Calculated properties

At the hybrid DFT (HSE06) level, the Si(As)–Te(As) complex in ZB gallium monoarsenide (in its lowest form at each charge) shows a lowest principal elastic dipole moment at charge 0 (positive sign: defect expands the lattice) of 5.3 eV, an intermediate eigenvalue of the elastic dipole tensor in charge state 0 (positive for lattice expansion) of 5.3 eV and a highest principal component of the elastic dipole tensor, P_max (charge state 0, positive for expansion of the host) of 5.4 eV.

At the DFT-PBEsol level, interstitial Pd in alpha-Al2O3 (R-3c) (in the lowest form on its migration path) (remark: the supercell may bias an open shell's anisotropy; not checked against measurements) shows a lowest of the three principal elastic dipole components, charge +2, Fermi level pinned to the VBM (positive = lattice dilation) of 18.1 eV, a middle eigenvalue of the elastic dipole tensor, charge state +2, EF at the valence band maximum (positive for lattice expansion) of 18.1 eV and a maximum eigenvalue of the elastic dipole tensor Pij for q = +2 and EF = E_VBM (positive = expansive) of 41.8 eV.

According to DD-r2SCAN, the B(Si)–Mg(Si) complex in 4H-carborundum (in its lowest form at each charge) (remark: the spin is unsure; not checked against measurements) has a lowest of the three principal elastic dipole components, charge -1, Fermi level pinned to the VBM (positive = lattice dilation) of -2.6 eV, a middle eigenvalue of the elastic dipole tensor, charge state -1, EF at the valence band maximum (positive for lattice expansion) of 0.7 eV and a maximum eigenvalue of the elastic dipole tensor Pij for q = -1 and EF = E_VBM (positive = expansive) of 6.7 eV.

At the DFT (r2SCAN) level, the W(Hf)–Y(Hf) complex in monoclinic hafnium dioxide (in its lowest form at each charge) (remark: the supercell may bias an open shell's anisotropy; not checked against measurements) shows a lowest principal elastic dipole moment at charge 0 (positive sign: defect expands the lattice) of 2.3 eV, an intermediate eigenvalue of the elastic dipole tensor in charge state 0 (positive for lattice expansion) of 3.7 eV and a highest principal component of the elastic dipole tensor, P_max (charge state 0, positive for expansion of the host) of 3.8 eV.

According to DD-r2SCAN, Mg on Ga's site next to Zn on Ga's site in β-Ga2O3 (C2/m) (in its lowest form at each charge) (remark: the spin is unsure; the supercell may bias an open shell's anisotropy; not checked against measurements) has a lowest principal elastic dipole moment at charge 0 (positive sign: defect expands the lattice) of 6.3 eV, an intermediate eigenvalue of the elastic dipole tensor in charge state 0 (positive for lattice expansion) of 9.6 eV and a highest principal component of the elastic dipole tensor, P_max (charge state 0, positive for expansion of the host) of 13.0 eV.

At the DFT (r2SCAN) level, the Ge(Si)–Cuᵢ complex in α-quartz silicon(IV) oxide (P3₂21, No. 154) (in its lowest form at each charge) (remark: not checked against measurements) shows a lowest of the three principal elastic dipole components, charge +1, Fermi level pinned to the VBM (positive = lattice dilation) of 1.3 eV, a middle eigenvalue of the elastic dipole tensor, charge state +1, EF at the valence band maximum (positive for lattice expansion) of 2.1 eV and a maximum eigenvalue of the elastic dipole tensor Pij for q = +1 and EF = E_VBM (positive = expansive) of 4.3 eV.

At the HSEsol level, Y on Hf's site next to interstitial H in HfSiO4 (I41/amd) (in its lowest form at each charge) (remark: not checked against measurements) shows a lowest principal elastic dipole moment at charge 0 (positive sign: defect expands the lattice) of 11.4 eV, an intermediate eigenvalue of the elastic dipole tensor in charge state 0 (positive for lattice expansion) of 14.1 eV and a highest principal component of the elastic dipole tensor, P_max (charge state 0, positive for expansion of the host) of 16.2 eV.

At the DD-r2SCAN level, the Si(In)–V(In) complex in CuAu-I ordered In₀.₅Ga₀.₅As (P4̄m2, No. 115) (an ordered alloy, in its lowest form at each charge) (remark: not checked against measurements) shows a lowest of the three principal elastic dipole components, charge -2, Fermi level pinned to the VBM (positive = lattice dilation) of -18.7 eV, a middle eigenvalue of the elastic dipole tensor, charge state -2, EF at the valence band maximum (positive for lattice expansion) of -17.2 eV and a maximum eigenvalue of the elastic dipole tensor Pij for q = -2 and EF = E_VBM (positive = expansive) of -13.4 eV.

According to hybrid DFT (HSE06), the Cl(O)–Nb(Zr) complex in monoclinic zirconium oxide (P2₁/c, No. 14) (in its lowest form at each charge) (remark: the supercell may bias an open shell's anisotropy; not checked against measurements) has a lowest of the three principal elastic dipole components, charge -1, Fermi level pinned to the VBM (positive = lattice dilation) of -0.3 eV, a middle eigenvalue of the elastic dipole tensor, charge state -1, EF at the valence band maximum (positive for lattice expansion) of 8.0 eV and a maximum eigenvalue of the elastic dipole tensor Pij for q = -1 and EF = E_VBM (positive = expansive) of 17.1 eV.

At the hybrid DFT (HSE06) level, the C(Si)–Te(Si) complex in diamond cubic elemental silicon (Fd3̄m, No. 227) (in its lowest form at each charge) shows a lowest principal elastic dipole moment at charge 0 (positive sign: defect expands the lattice) of -11.1 eV, an intermediate eigenvalue of the elastic dipole tensor in charge state 0 (positive for lattice expansion) of -11.1 eV and a highest principal component of the elastic dipole tensor, P_max (charge state 0, positive for expansion of the host) of 8.4 eV.

At the DFT-PBEsol level, the Ge(Zr)–V(Zr) complex in rock salt zirconium(III) nitride (in the lowest form on its migration path) (remark: a rival form or path lies close; not checked against measurements) shows an algebraically smallest eigenvalue of Pij, the elastic dipole tensor (positive if the crystal expands) of -4.0 eV, an intermediate principal elastic dipole component (sign convention: positive = expansive) of -3.3 eV and a P1 (elastic dipole principal values ordered P1 ≥ P2 ≥ P3, positive for dilatation of the crystal) of -3.3 eV.

According to DFT (r2SCAN), the Si(C)–Cᵢ complex in cubic diamond (carbon) (in its lowest form at each charge) has a lowest of the three principal elastic dipole components, charge +1, Fermi level pinned to the VBM (positive = lattice dilation) of 36.1 eV, a middle eigenvalue of the elastic dipole tensor, charge state +1, EF at the valence band maximum (positive for lattice expansion) of 46.2 eV and a maximum eigenvalue of the elastic dipole tensor Pij for q = +1 and EF = E_VBM (positive = expansive) of 82.3 eV.